First-principles data

* Ba$_2$MgAu [No. 38]: DFT-PBEsol formation energy -0.36 eV per atom
* HfZr$_2$Au [No. 123]: DFT-PBEsol formation energy -0.34 eV per atom